First-principles data

With rev-vdW-DF2, we obtain for the reaction Ta(N(CH3)2)5* → Ta(CH3NCH2)(N(CH3)2)4* + H* on N-terminated ε-TaN(10-11) (remark: this method puts whole depositions too far uphill) a reaction energy (each species adsorbed separately) of -1.32 eV.

With r²SCAN with semicore states, we obtain for an O atom (bonded to 2 Ga and 2 Zn at 1.91 to 2.25 Å) in amorphous GaZnO_x (Ga/Zn = 1/1) (defect-free quenched configuration #2) (remark: such values missed their lab check; a learned potential made the glass) a quadrupole coupling C_Q of ¹⁷O of 2.40 MHz.

Calculations on an isolated neutral Mn–Ni atom pair (different orbitals for different spins, lowest state found) with scalar-relativistic r²SCAN yield an expectation value of S² (2 Å apart) of 8.93.

Calculations on a Cr atom occupying an In lattice site in zinc blende indium phosphide with HSE06 (remark: this method missed its lab check) yield a highest stable charge of 1 e and a lowest stable charge of -1 e.

Calculations on the reaction Zn* + 2 HCOOH(g) → Zn vacancy holding 2 H + Zn(HCOO)2(g) at a top Zn atom (originally bonded to 3 O) on bare (10-10) face of hexagonal wurtzite ZnO (1.34 nm² surface cell) with HSE06-D3(BJ)//r²SCAN+rVV10 (remark: r2SCAN+rVV10 missed its lab check on which materials etch) yield an overall reaction energy per atom removed of -0.23 eV.

Calculations on one N2 molecule in Si4O5N2 (amorphous) (at the bottleneck of one cell, ring of 6 Si, 1 N and 5 O atoms, centered 1.98 Å from the nearest atom of the unperturbed glass, shortest contact N–O 2.49 Å) with PBE0-D3(BJ) on r²SCAN+rVV10 geometries (remark: not checked against measurements; a learned potential made the glass) yield a barrier to permeation (highest point of the easiest path through the glass, relative to the free gas) of 1.82 eV and a barrier to diffusion (highest point of the easiest path through the glass, relative to the lowest site) of 2.08 eV.

Calculations on the decomposition SiHF* → SiF* + H* over Si-terminated IrSi(011), indexed with b < a < c with optB88-vdW//rev-vdW-DF2 (remark: not checked against measurements) yield a reaction energy (each species adsorbed separately) of 0.17 eV.

Calculations on a gallium–oxygen divacancy in beta-gallium oxide in C2/m, #12 (charge 0, spin 1/2, on the Ga site with 4 O at a mean 1.84 Å and the O site with 3 Ga at a mean 1.91 Å, about Cs symmetry, nucleus: Ga with 4 O at 1.81 to 1.89 Å, 3.29 Å from the atom with the most spin, mean of 2 alike) with r²SCAN on HSE06 geometries yield a quadrupole coupling eQVzz/h of ⁶⁹Ga of 17.4 MHz and a net spin on the atom (in its Voronoi cell) of -0.001 electrons.

With LDA, we obtain for layered hexagonal (held flat) ZnO with Be on 8.33% of the cation sites (stress-free, one quasi-random Zn44Be4O48 cell) (remark: not checked against measurements) an energy relative to the wurtzite phase of 155.4 meV per formula unit.

With r²SCAN+rVV10//rev-vdW-DF2, we obtain for C2H6* → 2 CH3* on Al/Co-terminated CoAl(110) (remark: not checked against measurements; the slab's lower magnetic state isn't used) a reaction energy (each species adsorbed separately) of -0.50 eV.

With ωB97M-V/C-PCM//B3LYP-D4, we obtain for the breaking of the Si-O bond in a cluster model of SiO2, Si(OSiH3)2F-OSiH3, on reaction with NH2O⁻ in the aqueous phase (3 additional explicit H₂O, etchant at 1 mol L⁻¹, associative reaction path) (remark: this method missed its lab check) a Gibbs energy of the product complex relative to the separated reactants (25 °C) of -30.1 kJ/mol.

With transition-state theory on optB88-vdW//r²SCAN+rVV10, we obtain for the reaction N-H* + GeCl4 → N-GeCl3* + HCl on amorphous Si3N4 with 4.3 NH2 and 4.3 NH per nm² (1.16 nm² cell, gas at 10 Pa) (remark: r2SCAN+rVV10 missed its lab check on sticking probabilities; includes a surface proton's move; its edge-sharing tetrahedra may be unusually reactive; one patch of a glass that a learned potential made; the adsorbed by-product has given its proton to another atom; the slab has a lower form) a log10 of the net rate per site in s⁻¹, ignoring competing reactions (150 °C) of 3.3, a log10 of the net rate per site in s⁻¹, ignoring competing reactions (250 °C) of 2.7, a log10 of the net rate per site in s⁻¹, ignoring competing reactions (350 °C) of 2.1 and a log10 of the net rate per site in s⁻¹, ignoring competing reactions (450 °C) of 1.7.

Calculations on a Ti atom occupying a Hf lattice site in ordered Hf0.5Zr0.5O2 in Pc, #7 (polar orthorhombic phase, Hf and Zr in alternate (001) planes, charge +1, spin 1/2, about C1 symmetry, nucleus: O with 1 Hf at 2.13 Å, 1 Ti at 2.14 Å, 1 O at 2.29 Å and 1 Zr at 2.29 Å, with the most spin) with r²SCAN on HSE06 geometries (remark: a lower, rearranged state exists) yield a quadrupole coupling eQVzz/h of ¹⁷O of -8.16 MHz and a net spin on the atom (in its Voronoi cell) of 0.549 electrons.

Calculations on layered hexagonal (held flat) Al0.75Sc0.25N with In on 2.08% of the cation sites (stress-free, one quasi-random Al35Sc12InN48 cell) with r²SCAN+rVV10 yield an effective coordination number of Al of 4.6, a mean bond length of Al of 1.970 Å, an effective coordination number of Sc of 4.9, a mean bond length of Sc of 2.105 Å, an effective coordination number of In of 4.7 and a mean bond length of In of 2.133 Å.

Calculations on the jump of one solute Sn atom into a neighboring Ru vacancy in Ru in P63/mmc (2.64 Å jump with fractional vector 0.33, 0.67, 0.5) with RPBE (remark: not checked against measurements) yield an energy barrier of 0.76 eV.

Calculations on the electron-attachment-induced fragmentation of vapor-phase ZnCl2(CO) into ZnCl(CO)⁻ and neutral Cl with PBE0-D3(BJ)//ωB97X-D3(BJ) (remark: not checked against measurements) yield a thermochemical threshold energy at 0 K of 2.33 eV.